With r2SCAN meta-GGA, we obtain for neutral palladium on the iridium site in IrPdNi2Si2 in P4mm (24-atom cell) a density of states within about 0.4 eV of the Fermi energy of 0.301 states/eV per atom. Calculations on a (100) slab of CaBe2Ge2-type SrPd2Sb2 (9.3 Å film) with optB88-vdW yield a density of states within about 0.2 eV of the Fermi energy of 0.481 states/eV per atom. Calculations on Au7In6Sb2 in P-3m1 with DFT (PBEsol) (remark: without LO-TO splitting) yield a highest-frequency Γ mode without LO–TO splitting of 143 1/cm. With HSE06 hybrid DFT, we obtain for a neutral Ge vacancy (site 7 of 7) in Sn2Si5Ge7 in P1 (28-atom cell, from the pure elements) (remark: doubtful: it includes the strain energy of another functional's geometry) a formation energy E_f of 2.78 eV. Calculations on a (11-20) slab of indium oxide in R-3 (11.1 Å film) with TM yield a calculated band gap of 1.17 eV. In experiments on In2O3 (Ia-3), the optical gap is 3.75 eV (direct, undoped). With HSE06 hybrid DFT, we obtain for gallium on the zinc site in CdZnSeTe in Pmn21 (1 in 8) a calculated largest eigenvalue gap in the neighborhood of the Fermi level of 0.886 eV and a calculated energy separation between the highest filled and lowest empty states of 0.000 eV. Calculations on arsenic on the platinum site (site 2 of 2) in TiAl3-type VPt3 (1 in 24) with SevenNet-0 (machine-learned potential) yield an energy of substitution of 0.82 eV. With MACE-MPA-0 (machine-learned potential), we obtain for PtPdTe4 in C2/m a lowest Γ-point phonon frequency excluding acoustic modes (imaginary reported as negative) of 31.01 1/cm. With DFT (PBEsol), we obtain for Ga substituting for Sn in AgInSnTe4 in I-4 (1 in 5) an energy of substitution of -0.14 eV. With PBEsol+D3(BJ), we obtain for a (110) film of K2NaZnF6 (about 9 Å thick, with Cl for the outermost F) a density of states within about 0.2 eV of the Fermi energy of 0.134 states/eV per atom. With PET-MAD-S 1.6 (machine-learned potential), we obtain for MgHg2SeTe2 in Cm a bulk modulus B_0 of 41 GPa. Calculations on the neutral cobalt vacancy in CoPtF6 in P-31c (48-atom cell) with B3LYP yield a calculated largest eigenvalue gap in the neighborhood of the Fermi level of 1.875 eV, a calculated energy separation between the highest filled and lowest empty states of 0.527 eV, a net spin magnetisation per cell of 17 μB and a largest local magnetic moment (spin contribution) of 3.044 μB. With r2SCAN+SOC, we obtain for a neutral Ti vacancy (8-fold site) in Ti5In3 in P63/mcm (32-atom cell, In-rich) a formation energy E_f of 1.49 eV. Calculations on gallium on the magnesium site (site 1 of 2) in magnesium orthosilicate in P-3m1 (1 in 12) with DFT (PBEsol) yield a net spin magnetisation per cell of 1 μB and a largest local magnetic moment (spin contribution) of 0.365 μB. With rVV10, we obtain for a freestanding sheet of Sb3Se4 in R-3m (2 layers) a density of states within about 0.2 eV of the Fermi energy of 0.402 states/eV per atom. Calculations on Mg2HfTi3O10 in Cm with SevenNet-0 (machine-learned potential) yield a polycrystalline shear modulus in the Voigt-Reuss-Hill approximation of 61.55 GPa, a Hill Young's modulus E_H of 162.7 GPa, a highest zone-center phonon frequency of the computed cell of 733.0 1/cm, an E_mix (ref. MgTi2O5 and MgHf2O5, both Cmcm) of 12.40 meV atom⁻¹, a Poisson's ratio ν_H in the Hill approximation of 0.322 and a longitudinal sound speed in the polycrystalline material of 7.188 km s⁻¹. With PET-MAD-S 1.6 (machine-learned potential), we obtain for Ir3RhSn2 in Pmn21 a ΔE_f of -0.07 eV atom⁻¹. Calculations on HgZn5Te6 in R3 with r2SCAN meta-GGA yield a calculated largest eigenvalue gap in the neighborhood of the Fermi level of 1.319 eV and a calculated energy separation between the highest filled and lowest empty states of 1.319 eV. With DFT (PBEsol), we obtain for the neutral chlorine vacancy (site 1 of 3) in cesium tetrachloroaluminate in Pnma (24-atom cell, from the pure elements) a formation energy E_f of 3.86 eV. With DFT (PBEsol), we obtain for Na10AsPO8Te2 in P-4m2 a polycrystalline shear modulus in the Voigt-Reuss-Hill approximation of 15.37 GPa, a Hill Young's modulus E_H of 39.87 GPa, a highest zone-center phonon frequency of the computed cell of 994.8 1/cm, an E_mix (ref. Na5PO4Te and Na5AsO4Te, both P4/nmm) of 0.685 meV atom⁻¹, a Poisson's ratio ν_H in the Hill approximation of 0.297 and a longitudinal sound speed in the polycrystalline material of 4.371 km s⁻¹. Calculations on a (100) slab of orthorhombic lead chloride (7.7 Å film) with r2SCAN meta-GGA yield an electron affinity χ of 2.84 eV. Calculations on Cs2MgCdSbAs in I212121 with TPSS yield a ΔE_f of -0.54 eV atom⁻¹. With r2SCAN meta-GGA, we obtain for nitrogen on the oxygen site (next to 1 Ti) in Sr3Ti2O6 in I4/mmm (8.33% N) a density of states within about 0.4 eV of the Fermi energy of 0.307 states/eV per atom. Calculations on Y2AgSe in Cmcm with DFT (PBEsol) yield a ΔE_f of -1.11 eV atom⁻¹. With HSE06 hybrid DFT, we obtain for the (110) surface of Rh2NiAl in Fm-3m (8.3 Å film) a total magnetic moment per atom of 0.51 Bohr magnetons per atom. Calculations on hafnium on the zirconium site in ZrNbN2 in P63mc (12.5% Hf) with DFT-LDA (remark: doubtful: the cells may differ in a second way, such as a distortion that only some of them made, so their differences needn't come from the stated change) yield a density of states within about 0.4 eV of the Fermi energy of 0.367 states/eV per atom. Calculations on a neutral Al-on-Sb antisite (site 2 of 2) in Al5P2Sb3 in I-4m2 (50-atom cell) with r2SCAN meta-GGA yield a net spin magnetisation per cell of 2 μB and a largest local magnetic moment (spin contribution) of 0.347 μB. With r2SCAN+rVV10+SOC, we obtain for HfZrRuRh in F-43m (remark: doubtful) a ⟨v_F⟩ of 4.030 10⁵ m/s. Calculations on a (110) slab of MgScPtAu in F-43m (11.5 Å film) with MS0 yield an E_vac − E_F of 3.97 eV. Calculations on a neutral copper interstitial defect in VPt2Se4Te2 in C2/m (27-atom cell) with r2SCAN+D3(BJ) yield a density of states within about 0.4 eV of the Fermi energy of 0.316 states/eV per atom, a spin polarization near the Fermi level of 32.50 %, a net spin magnetisation per cell of 5.395 μB and a largest local magnetic moment (spin contribution) of 1.795 μB. With r2SCAN meta-GGA, we obtain for a (110) slab of Mg2ZrTi in P4mm (10.5 Å film) a surface energy γ of 1.39 J/m2. Calculations on a (100) slab of Fe2PtNi in I-4m2 (7.3 Å film) with DFT (PBEsol) yield a density of states within about 0.2 eV of the Fermi energy of 0.979 states/eV per atom, a spin polarization near the Fermi level of -58.79 % and a largest local magnetic moment (spin contribution) of 3.028 μB.